First-principles data

When TlFeVS3 [#11] is calculated with r2SCAN meta-GGA, the electron effective mass is 4.30 mₑ.
We ran r2SCAN meta-GGA on Mg5CuAg4 [#123] and found that its volume is 17.4 Å³/atom.
When NbPd2Al3 [P4/mmm] is calculated with r2SCAN meta-GGA, the shear modulus μ is 65.9 GPa, the Young's modulus (Y) is 175 GPa, the Poisson's ratio (μ) is 0.32, the calculated density is 7.13 g/cm3, the bulk modulus of elasticity is 165 GPa and the universal anisotropic index is 1.5.
When K2SrCl4 [Pbam] is calculated with r2SCAN+rVV10, the energy spacing of the two uppermost valence bands is 0.00 eV.